DFT results

* densified amorphous SiO2, one CO2 molecule, at one cell's lowest site, centred 2.66 Å from the nearest atom of the undisturbed glass, closest contact C to O 2.73 Å: rev-vdW-DF2 on r2SCAN+rVV10 geometries (remark: not checked against measurements; the glass is a bond-switching model) insertion energy (from the gas phase, negative when bound) -0.11 eV
* low-density a-InGaZnO₄ (ρ = 5.24 g/cm³), 24 Ga atoms, pristine, quenched model 8: r2SCAN with semicore states (remark: such values missed their lab check; a learned potential made the glass) mean absolute ⁷¹Ga NQCC (C_Q) over all Ga nuclei 15.1 MHz, mean abs(C_Q) of ⁷¹Ga (23 sites, Ga–O CN = 4) 15.3 MHz